Simulation summary

compound, symmetry, system, theory, remark, surface energy γ [J/m^2], lab value
InGaAlAs3, Imm2, "(010) surface, 8.2 Å film", MACE-MPA-0 (machine-learned potential), -, 0.52, -
zinc-blende gallium bismuthide, #216, "(110) facet, 8.9 Å thick film", LDA, doubtful: it includes the strain energy of another functional's geometry, 0.52, -
MgCdSTe, #160, "(11-20) facet, 8.6 Å thick film", SevenNet-0 (machine-learned potential), -, 0.27, -
Li2ClI, #166, "(11-20) facet, 4.0 Å thick film", PBE, -, 0.06, -
Cu2InAlO4, #164, "(10-10) facet, 8.1 Å thick film", PBE+U+D3(BJ), doubtful: it includes the strain energy of another functional's geometry, 0.92, -
hexagonal indium nitride, -, "(11-20) facet, 9.0 Å thick film", AM05, doubtful: it includes the strain energy of another functional's geometry, 1.29, -
tungsten diphosphide, #36, "(010) facet, 22.3 Å thick film", PBEsol, -, 1.71, -
fcc palladium, -, "(001) facet, 7.8 Å thick film", PBE, doubtful: it includes the strain energy of another functional's geometry, 1.55, "Pd (fcc, Fm-3m): mean surface energy = 2.1 J/m²"
GaAl4Sb5, #160, "(11-20) facet, 6.6 Å thick film", PET-MAD-S 1.6+D3(BJ) (machine-learned potential), -, 0.78, -
Cd3SSeTe, Imm2, "(010) surface, 4.4 Å film", PBE, -, 0.20, -
tetragonal tungsten disilicide, -, "(110) facet, 11.3 Å thick film", PBE, doubtful: it includes the strain energy of another functional's geometry, 2.27, -
Ba2ZnO3, #15, "(001) facet, 12.4 Å thick film", MACE-MPA-0 (machine-learned potential), -, 0.71, -